{"formula": "SnGeOF2", "sg": "C2/m", "xc": "r²SCAN+rVV10", "elastic tensor component C11 [GPa]": 41.0, "elastic tensor component C12 [GPa]": 5.3, "elastic tensor component C13 [GPa]": 25.6, "elastic tensor component C22 [GPa]": 29.4, "elastic tensor component C23 [GPa]": 9.7, "elastic tensor component C33 [GPa]": 59.2}
{"formula": "TiNb2Te6", "sg": "C2/m", "xc": "r²SCAN+rVV10", "elastic tensor component C44 [GPa]": 28.2, "elastic tensor component C55 [GPa]": 16.5, "elastic tensor component C66 [GPa]": 26.2, "elastic tensor component C15 [GPa]": 5.4, "elastic tensor component C25 [GPa]": 4.9, "elastic tensor component C35 [GPa]": 13.4}
{"formula": "C30H28N2NiS4", "sg": "P-1", "xc": "r²SCAN+rVV10", "elastic tensor component C44 [GPa]": 4.8, "elastic tensor component C55 [GPa]": 2.3, "elastic tensor component C66 [GPa]": 7.4, "elastic tensor component C14 [GPa]": 1.5, "elastic tensor component C15 [GPa]": 0.5, "elastic tensor component C16 [GPa]": 3.1}
{"formula": "LaPt2CuZn", "sg": "I-4m2", "xc": "DFT-r2SCAN", "elastic tensor component C11 [GPa]": 152, "elastic tensor component C12 [GPa]": 87.5, "elastic tensor component C13 [GPa]": 117, "elastic tensor component C33 [GPa]": 167, "elastic tensor component C44 [GPa]": 23.7, "elastic tensor component C66 [GPa]": 21.8}
{"formula": "CaScAsO", "sg": "Pmma", "xc": "DFT-r2SCAN", "remark": "elastically unstable", "elastic tensor component C11 [GPa]": 170, "elastic tensor component C12 [GPa]": 24.2, "elastic tensor component C13 [GPa]": 30.1, "elastic tensor component C22 [GPa]": 121, "elastic tensor component C23 [GPa]": 60.7, "elastic tensor component C33 [GPa]": 106}
{"formula": "Y2FeCoGe2C", "sg": "Cm", "xc": "DFT-r2SCAN", "elastic tensor component C46 [GPa]": 6.5}
{"formula": "SrYCuTe2S", "sg": "Cmcm", "xc": "r²SCAN+rVV10", "elastic tensor component C44 [GPa]": 31.6, "elastic tensor component C55 [GPa]": 28.3, "elastic tensor component C66 [GPa]": 41.6}
{"formula": "C11H17N5S2", "sg": "P-1", "xc": "r²SCAN+rVV10", "elastic tensor component C24 [GPa]": -2.6, "elastic tensor component C25 [GPa]": 1.0, "elastic tensor component C26 [GPa]": 4.3, "elastic tensor component C34 [GPa]": -3.3, "elastic tensor component C35 [GPa]": 1.8, "elastic tensor component C36 [GPa]": -2.0}
{"formula": "BaPt(PO4)2", "sg": "C2/m", "xc": "DFT-r2SCAN", "elastic tensor component C44 [GPa]": 39.0, "elastic tensor component C55 [GPa]": 38.0, "elastic tensor component C66 [GPa]": 40.6, "elastic tensor component C15 [GPa]": -12.1, "elastic tensor component C25 [GPa]": -15.9, "elastic tensor component C35 [GPa]": -21.0}
{"formula": "Gd2Zr2O7", "sg": "Fd-3m", "xc": "DFT-r2SCAN", "elastic tensor component C11 [GPa]": 310, "elastic tensor component C12 [GPa]": 110, "elastic tensor component C44 [GPa]": 92.1}
{"formula": "Sr5Au2Bi5", "sg": "C2/m", "xc": "r²SCAN+rVV10", "elastic tensor component C11 [GPa]": 81.2, "elastic tensor component C12 [GPa]": 25.7, "elastic tensor component C13 [GPa]": 28.7, "elastic tensor component C22 [GPa]": 66.3, "elastic tensor component C23 [GPa]": 33.7, "elastic tensor component C33 [GPa]": 49.9}
{"formula": "C5H5CoN5O3", "sg": "P-1", "xc": "r²SCAN+rVV10", "elastic tensor component C11 [GPa]": 117, "elastic tensor component C12 [GPa]": 26.6, "elastic tensor component C13 [GPa]": 16.8, "elastic tensor component C22 [GPa]": 63.8, "elastic tensor component C23 [GPa]": 17.8, "elastic tensor component C33 [GPa]": 36.5}
{"formula": "CaTiO(PO4)", "sg": "C2/c", "xc": "r²SCAN+U", "elastic tensor component C46 [GPa]": 27.6}
{"formula": "Sr2Mg3Ga2", "sg": "C2/m", "xc": "DFT-r2SCAN", "elastic tensor component C46 [GPa]": 7.8}
{"formula": "CaCu2Au4", "sg": "I4/mmm", "xc": "DFT-r2SCAN", "elastic tensor component C11 [GPa]": 139, "elastic tensor component C12 [GPa]": 109, "elastic tensor component C13 [GPa]": 81.5, "elastic tensor component C33 [GPa]": 205, "elastic tensor component C44 [GPa]": 15.4, "elastic tensor component C66 [GPa]": 30.0}
{"formula": "AlTiN2", "sg": "P4/mmm", "xc": "DFT-r2SCAN", "elastic tensor component C11 [GPa]": 590, "elastic tensor component C12 [GPa]": 99.0, "elastic tensor component C13 [GPa]": 169, "elastic tensor component C33 [GPa]": 459, "elastic tensor component C44 [GPa]": 215, "elastic tensor component C66 [GPa]": 196}
{"formula": "CsK2TcO4", "sg": "I-42m", "xc": "DFT-r2SCAN", "elastic tensor component C11 [GPa]": 66.8, "elastic tensor component C12 [GPa]": 22.0, "elastic tensor component C13 [GPa]": 23.7, "elastic tensor component C33 [GPa]": 35.9, "elastic tensor component C44 [GPa]": 8.6, "elastic tensor component C66 [GPa]": 0.8}
{"formula": "Sr(OH)Br (strontium hydroxide bromide)", "sg": "C2/m", "xc": "DFT-r2SCAN", "elastic tensor component C46 [GPa]": 1.0}
{"formula": "Ba5In4Te4S7", "sg": "Imm2", "xc": "r²SCAN+rVV10", "elastic tensor component C11 [GPa]": 77.5, "elastic tensor component C12 [GPa]": 26.4, "elastic tensor component C13 [GPa]": 24.8, "elastic tensor component C22 [GPa]": 54.9, "elastic tensor component C23 [GPa]": 22.4, "elastic tensor component C33 [GPa]": 55.2}
{"formula": "HfTaO3N", "sg": "P21", "xc": "DFT-r2SCAN", "elastic tensor component C11 [GPa]": 390, "elastic tensor component C12 [GPa]": 170, "elastic tensor component C13 [GPa]": 130, "elastic tensor component C22 [GPa]": 475, "elastic tensor component C23 [GPa]": 163, "elastic tensor component C33 [GPa]": 402}
{"formula": "La6CoRh2Pt", "sg": "R3", "xc": "DFT-r2SCAN", "elastic tensor component C15 [GPa]": -3.0}
{"formula": "YRuZn", "sg": "Imma", "xc": "DFT-r2SCAN", "elastic tensor component C44 [GPa]": 58.6, "elastic tensor component C55 [GPa]": 59.7, "elastic tensor component C66 [GPa]": 33.9}
{"formula": "C12H28O4P2PtS4", "sg": "P-1", "xc": "r²SCAN+rVV10", "elastic tensor component C44 [GPa]": 9.2, "elastic tensor component C55 [GPa]": 3.8, "elastic tensor component C66 [GPa]": 2.1, "elastic tensor component C14 [GPa]": -1.0, "elastic tensor component C15 [GPa]": -1.0, "elastic tensor component C16 [GPa]": 1.5}
{"formula": "Y3Os4Si12", "sg": "Cmce", "xc": "DFT-r2SCAN", "elastic tensor component C44 [GPa]": 105, "elastic tensor component C55 [GPa]": 100, "elastic tensor component C66 [GPa]": 95.2}